DFT results

rVV10 gives CIN (Pmmn) (at 1.5 gigapascals) a hole mass (harmonic mean over directions) of 0.847 m_e.

r²SCAN gives In3AlGaP2As3 (Pm) (-2.4% uniaxial strain along [001]) an electron effective mass of 0.10 m_e.

optB88-vdW gives ZnHfNbC (P2/m) (on the lattice of MgHfNbC) a density of states within about 0.2 eV of the Fermi level of 0.583 states/eV per atom.

GGA-PBEsol predicts that VNi3AlGa (P4mm) has a reflectance at 589 nm of 53.55 %, a refractive index at 589 nm of 2.972, an extinction coefficient at 589 nm of 3.133, a refractive index at 193 nm of 1.600 and an extinction coefficient at 193 nm of 2.643.